Computed values

Ga dangling bond with three N back-bonds and added CH$_3$ near the Si$_3$N$_4$ interface on the polar faces of GaN, 0.6 Å into the GaN from interface 1, the Ga face, (0001), of GaN against Si3N4; r2SCAN (remark: one site in one model; the defect moves or rebonds away from this site; the site was built around H, so may be tight; a lower structure may be missing; its depth differs with its charge; not checked against measurements); E$_b$(CH$_3$) relative to the isolated CH$_3$ radical, E$_b$ > 0 if bound, E$_F$ = E$_C$ of GaN 0.77 eV
aluminum-doped wurtzite ZnO (4.17% of the cation sites) with 2.08% compensating cation vacancies, stress-free, one quasi-random Zn45Al2O48 cell; LDA; lattice constant a 3.181 Å; unit-cell parameter c 5.137 Å
dimerized Si(100) (2×1) fully covered by OH/H pairs, one per dimer, with the OH groups in line along one side of the row, surface O atom (bonded to Si, and to Si of the adsorbate; level with the adsorbate-free surface's top heavy atom; one of 2 alike) beside the adsorbed product of the step O-H* + O-Si(SiCl3)Cl2* → (O)2Si(SiCl3)Cl* + HCl (earlier: Si2Cl6 binds at O-H and loses Cl as HCl; SiCl3 = trichlorosilyl), coverage 0.85 per nm²; r²SCAN on r²SCAN+rVV10 geometries (remark: the surface is metastable, as it has a lower form; the product may have lower forms); ground-state QTAIM charge of O -1.63 e; final-state Bader charge of O, including the core-hole charge -0.95 e
TiB$_2$ (titanium diboride) (P6/mmm), N bound to the B vacancy; PBEsol on rescaled r²SCAN geometries (remark: not checked against measurements); log10 of the vacancy concentration per host atom required to trap 50% of the N at 100 °C -70.7; log10 of the vacancy concentration per host atom required to trap 50% of the N at 400 °C -39.4; log10 of the vacancy concentration per host atom required to trap 50% of the N at 800 °C -24.7
β-Si$_3$N$_4$(10$\bar{1}$0) covered with NH$_2$ (4.5 nm⁻²) and NH (4.5 nm⁻²), band of the Si-N stretch of NH2 bonded to Si (2 modes per cell) at the reacting site after the step N-H* + HfCl4 → N-HfCl3* + HCl, 1.3 nm² cell; r²SCAN+rVV10 (remark: not checked against measurements; the product may have lower forms); out-of-plane IR intensity per cell 9.4 km/mol
SiCl$_2$N(CH$_3$)$_2$ on the Si/Ti-terminated (0001) surface of Ti$_5$Si$_3$; optB88-vdW//rev-vdW-DF2 (remark: the same calculation in rev-vdW-DF2 missed its lab check; the program warned about an electronic state); ΔE$_{form}$ against gas-phase CH$_4$, NH$_3$, SiH$_4$, HCl and H$_2$ -3.42 eV
hexagonal La2O3 (P-3m1), C on La's site, net spin 1 μB at charge 0 and 0 μB at charge -1, in a metastable form at charge 0; HISS (remark: it has rearranged away from the named sites; one charge is never the lowest (negative U); such values missed their lab check); E$_{rel}$ (q = 0, from the q = -1 geometry) 2.10 eV; E$_{rel}$ (q = -1, from the q = 0 geometry) 2.06 eV
reaction Ru(C2H5)(Cp)* → Ru(C2H5)* + (Cp)* on Ru(10-11); rev-vdW-DF2 (remark: the barrier may be too low, as DFT didn't follow the whole path); Ru-C bond length in the transition state (breaking bond) 2.70 Å; absolute value of the transition-state imaginary frequency, frozen slab 41 cm^-1; net QTAIM charge on the adsorbate in the transition state -0.43 e
additional N atom in a-Ru$_{72}$B$_{28}$, in one cell, at the highest saddle of the easiest endless path, with nearby atoms Ru 1.90, Ru 1.92, Ru 2.00, Ru 2.03, B 2.05 Å away, without zero-point energy; PBEsol on rescaled r²SCAN geometries (remark: not checked against measurements; for H in metallic glasses such barriers are mostly above the measured ones; a learned potential made the glass); E$_a$ for permeation from N$_2$(g) per atom 1.54 eV
near-interface oxygen vacancy in a-Hf$_{0.5}$Zr$_{0.5}$O$_2$/a-SiO$_2$, 1.2 Å into the amorphous Hf0.5Zr0.5O2 from interface 1, total charge 0, reaction: the O vacancy + H2 → 2 H on its cations; HISS (remark: one path at one site in one model; may include a change elsewhere in the stack; the start differs between HSE06 and r2SCAN; not checked against measurements); ΔE$_{IS}$ vs. neutral site + H$_2$(g) 0.23 eV
amorphous indium gallium zinc oxide with an atomic ratio of In:Ga:Zn = 4:2:3, In atom (bonded to 5 O; 3.99 Å from the defect) (the lower in coupling of 2 such) at an O vacancy with one H 2.2 Å away (charge -1; as H on metal; the missing O was bonded to 1 In, 1 Ga and 2 Zn; the metals nearest to the vacant site are Zn at 1.4 Å, Ga at 1.5 Å, Zn at 2.0 Å, In at 2.4 Å and Zn at 3.4 Å); r2SCAN (remark: such values missed their lab check, which had only other elements; a learned potential made the glass; it may ionize in a larger cell; metals trap two of the electrons, and in HSE06 such forms are almost never as stable as charge +1); ¹¹⁵In NMR quadrupolar coupling parameter C_Q -167 MHz; η$_Q$ 0.61
HfSiO$_4$ (hafnium silicate) (I4$_1$/amd), titanium substituting for hafnium paired with aluminum substituting for silicon, charge +1, spin 1, about C1 symmetry, nucleus: O with 1 Al at 1.80 Å and 2 Hf at 2.20 to 2.36 Å, with the most spin; DD-PBE0 on HSE06 geometries; isotropic part of the ¹⁷O hyperfine tensor -24.4 MHz; axial component of the ¹⁷O hyperfine tensor, (A∥ − A$_{iso}$)/2 -63.7 MHz; nuclear quadrupole coupling constant of ¹⁷O -14.7 MHz; site spin magnetisation (Voronoi-cell integration) 0.856 electrons
zinc-blende SiGe (F-43m), B on Ge's site next to interstitial O, an ordered alloy, charge -1, Cs symmetry, local vibrational mode: the 4th highest of 11; r2SCAN; change in harmonic wavenumber when the defect's boron-11 atom is replaced by boron-10 23.1 cm^-1; Δω$_{harm}$ (²⁸Si→³⁰Si, one Si at 2.11 Å from defect B) -2.0 cm^-1
short-circuited Al(111)/wurtzite AlN(0001)/Al(111) capacitor, 8 cation planes thick, fcc Al strained to fit the film, abrupt single-domain model, polarized from bottom to top, with one N vacancy in the layer of cation plane 6 from the bottom, one per 58 Å², neutral cell, planes counted from the interface that the polarization points away from; r²SCAN+rVV10 (remark: not checked against measurements; an electrode reconstructed); polar cation–anion offset (out of plane, cation plane no. 1) 0.55 Å; polar cation–anion offset (out of plane, cation plane no. 2) 0.56 Å; polar cation–anion offset (out of plane, cation plane no. 3) 0.56 Å; polar cation–anion offset (out of plane, cation plane no. 4) 0.56 Å; polar cation–anion offset (out of plane, cation plane no. 5) 0.57 Å; polar cation–anion offset (out of plane, cation plane no. 6) 0.62 Å
V_O–N complex near the a-SiO$_2$/a-InGaZnO$_4$ interface, 6.4 Å into the amorphous InGaZnO4 from interface 1; HSE06 (remark: one site in one model; the defect moves or rebonds away from this site); total spin magnetization in charge state +5 0.00 μ_B; shortest bond distance from the N atom, to a neighbouring O, charge state +5 1.222 Å; IAO charge of the N atom, charge state +5 0.37 e
rutile tin dioxide (P4$_2$/mnm), indium substituting for tin paired with indium substituting for tin, in its lowest form at each charge; DD-r²SCAN (remark: the supercell may bias an open shell's anisotropy; not checked against measurements); P$_{min}$ (q = 0), lowest principal value of the elastic dipole tensor P$_{ij}$ (P > 0 for expansion) 3.1 eV; intermediate principal elastic dipole component, charge 0 (sign convention: positive = expansive) 17.6 eV; highest principal component of the elastic dipole tensor, P$_{max}$ (charge state 0, positive for expansion of the host) 25.3 eV